DFT results

Crystal	Symmetry	Case	Theory	Mean outward NN displacement Δr around the defect [Å]	Largest displacement magnitude among host-lattice atoms [Å]
TaW2Mo	Imm2, no. 44	neutral W on the Mo site, cell size N_atoms = 36	r²SCAN	0.003	0.006
Cd5ZnSe6	P3m1, no. 156	neutral vacancy on the Se sublattice (site 1 of 6), cell size N_atoms = 36	r²SCAN	-0.498	0.772
FePtPd2Ni4	Pmmm	neutral Fe-on-Ni antisite (next to 4 Ni, 4 Pd and 4 Pt), 32-atom cell	GGA-PBEsol	0.002	0.008
IrIn2O6	Pnnm, no. 58	neutral vacancy on the In sublattice, cell size N_atoms = 36	r²SCAN	0.159	0.333
Mg2ScAu4Al	R-3m, no. 166	neutral Sc on the Mg site, cell size N_atoms = 32	r²SCAN	0.006	0.153
Mg5In6Al	Immm, no. 71	neutral Al on the Mg site (site 3 of 3), cell size N_atoms = 36	r²SCAN	-0.026	0.064
Ca5Ge3	I4/mcm, no. 140	neutral vacancy on the Ca sublattice (5-fold site), cell size N_atoms = 32	r²SCAN	0.078	0.421
MgZrRhAl	F-43m, no. 216	neutral Mg on the Rh site, cell size N_atoms = 32	r²SCAN	0.032	0.051